bare MgO(100), etch step Br2(g) → Br (on 1 Mg) + Br (on 1 O) (Br2 breaking its Br-Br bond), 1.41 nm² cell; r2SCAN+rVV10 (remark: charges from the smooth valence density); partial charge (Bader) on the reacting magnesium at the transition state 1.68 e; partial charge (Bader) on the reacting oxygen at the transition state -1.17 e